wurtzite GaN (0001) film sandwiched between short-circuited NbO2-terminated SrNbO3(001) electrodes, 8 cation planes, cubic perovskite SrNbO3 electrodes pseudomorphically strained to the film, single domain by r2SCAN+rVV10 (remark: not checked against measurements; an interface reacted; sensitive to the k-mesh) => electric displacement field at the center of the film 134.8 μC/cm²